First-principles data

Ba₂AuCu (R3m) (under uniaxial strain of -1.2% in the [1-100] direction) was studied in r²SCAN, where its volume equals 38 Å³ per atom. RbAlSe2 (R-3m) was studied in BEEF-vdW, where its volume equals 26 Å³ per atom.